DFT results

| formula | symmetry | system | functional | result |
|---|---|---|---|---|
| ordered Hf$_{0.5}$Ti$_{0.5}$O$_{2}$ | P-42$_{1}$m | (001) biaxial strain, ε = +1.2% | SevenNet-0 (machine-learned potential) | strain energy 3.190 meV atom⁻¹; mean in-plane normal stress in the tension-positive convention 3.578 GPa |
| CuInSe$_{2}$ (copper indium diselenide) | P-4m2 | (001)-plane biaxial strain: +2%, cell clamped out of plane | WC | strain energy 7.188 meV atom⁻¹; mean in-plane normal stress in the tension-positive convention 2.497 GPa |
| InGaAlSb3 | Imm2 | +1% uniaxial strain along [001] | PBE+D3 | strain energy 0.458 meV atom⁻¹; stress along the uniaxial loading direction (positive for tension) 0.472 GPa |
| Al2Ga2P3As | Pm | +1.6% uniaxial strain along [100] | PET-OMAD-S (machine-learned potential) | strain energy 2.353 meV atom⁻¹; stress along the uniaxial loading direction (positive for tension) 2.247 GPa |
| Mg2SnGeO6 | R3 | +2% uniaxial strain along [11-20] | SevenNet-0 (machine-learned potential) | strain energy 2.896 meV atom⁻¹; stress along the uniaxial loading direction (positive for tension) 4.308 GPa |
| L21 Fe$_{2}$MnSi | - | -1% uniaxial strain parallel to [111] | PET-OMat-S (machine-learned potential) | strain energy 1.549 meV atom⁻¹; stress along the uniaxial loading direction (positive for tension) -4.490 GPa |
| HfNbSi$_{4}$Ti$_{2}$ | Pmmm | (100) biaxial strain, ε = +0.8% | PET-OMat-S (machine-learned potential) | strain energy 1.189 meV atom⁻¹; mean in-plane normal stress in the tension-positive convention 1.504 GPa |
| wurtzite ZnO | P63mc | -0.8% uniaxial strain along [1-100] | r2SCAN+D3(BJ)-ATM | strain energy 0.272 meV atom⁻¹; stress along the uniaxial loading direction (positive for tension) -0.920 GPa |
| cubic cesium lead chloride | - | (001) biaxial strain, ε = -0.8% | PBE | strain energy 1.015 meV atom⁻¹; mean in-plane normal stress in the tension-positive convention -0.466 GPa |
| ordered Si$_{0.5}$Ge$_{0.5}$ | P-3m1 | (11-20) biaxial strain, ε = +1.6% | GFN1-xTB (tight binding) | strain energy 5.449 meV atom⁻¹; mean in-plane normal stress in the tension-positive convention 2.345 GPa |
| demicheleite-(Br) (bismuth sulfobromide) | Pnma | under uniaxial strain of +3.6% in the [010] direction, other dimensions fixed | r2SCAN+D3(BJ) | strain energy 6.651 meV atom⁻¹; stress along the uniaxial loading direction (positive for tension) 2.170 GPa |
| Mo3ReS6Se2 | P3m1, #156 | (0001) biaxial strain, ε_∥ = +4.5%, ε_⊥ = 0 | PBE+D3(BJ) | strain energy 42.65 meV atom⁻¹; mean in-plane normal stress in the tension-positive convention 7.730 GPa |